First-principles data

At the r2SCAN+rVV10 level, Li₂₄B₃As₃(PO₄)₈ (space group P321, No. 150) shows a magnetization M of 0.00 μB per atom.
In the lab, In4S5 (phase not stated) shows a band gap of 0.9 eV (single crystal, 293 K, p-type, from half-maximum of long-wavelength photoresponse edge, photoconductivity spectral edge). According to r2SCAN+rVV10, In₄S₅ (space group C2/m, No. 12) has a theoretical Eg of 0.00 eV.
According to r²SCAN, TaOsP (space group Pnma, No. 62) has a K0 of 303 GPa.
According to PBEsol, with HSE06's band energies, CdBe₅Se₆ (space group P31m, No. 157) (carriers: holes) has a μh (best axis, full matrix elements) of 190 cm2/V·s, an ab-plane hole mobility μh for tetragonal, trigonal or hexagonal symmetry of 190 cm2/V·s, a hole mobility parallel to the c axis of a uniaxial crystal of 79 cm2/V·s, a weighted hole mobility μ(m*_DOS/me)^(3/2) of 62 cm2/V·s, a hole transport relaxation time τh of 49 fs and a magnitude of the Seebeck coefficient at a hole concentration of 10¹⁸ cm⁻³ in that model of 380 uV/K.